Calculated properties

Q: What does r2SCAN+rVV10 with HSE06 band edges give for I-42d CuGaS2(110) on F-43m SiC(110)?
A: The band offset VBM(film) − VBM(substrate) is 0.487 eV and the band offset CBM(film) − CBM(substrate) is 0.447 eV.

Task: estimate the r2SCAN+rVV10 with HSE06 band edges result for rhombohedral RbDyS2 (10-14)/X1-La2SiO5 (010) (remark: 4f levels left out).
Answer: band offset VBM(film) − VBM(substrate) 1.88 eV and band offset CBM(film) − CBM(substrate) -1.23 eV

Task: estimate the r2SCAN+rVV10 with HSE06 band edges result for R-3c InBO3(10-14) on I41/a ZrGeO4(001).
Answer: band offset VBM(film) − VBM(substrate) 0.335 eV and band offset CBM(film) − CBM(substrate) -0.727 eV

Q: What does r2SCAN+rVV10 with HSE06 band edges give for cubic GaN (110)/orthorhombic In4Te3 (010)?
A: The band offset VBM(film) − VBM(substrate) is -1.54 eV and the band offset CBM(film) − CBM(substrate) is 0.998 eV.

Q: What does r2SCAN+rVV10 with HSE06 band edges give for monoclinic ZrO2 (110)/zircon-type NbBO4 (110)?
A: The band offset VBM(film) − VBM(substrate) is 1.79 eV and the band offset CBM(film) − CBM(substrate) is 2.69 eV.

Task: estimate the r2SCAN+rVV10 with HSE06 band edges result for cubic SrSe (100)/tetragonal Ba2HfS4 (001).
Answer: band offset VBM(film) − VBM(substrate) 0.155 eV and band offset CBM(film) − CBM(substrate) 1.47 eV

Task: estimate the r2SCAN+rVV10 with HSE06 band edges result for cubic SiC2N4 (100)/cubic YNiBi (110), fit 3.
Answer: band offset VBM(film) − VBM(substrate) -2.86 eV and band offset CBM(film) − CBM(substrate) 2.49 eV

Task: estimate the r2SCAN+rVV10 with HSE06 band edges result for tetragonal PbTiO3 (100)/hexagonal MgTe (11-20).
Answer: band offset VBM(film) − VBM(substrate) -1.94 eV and band offset CBM(film) − CBM(substrate) -2.20 eV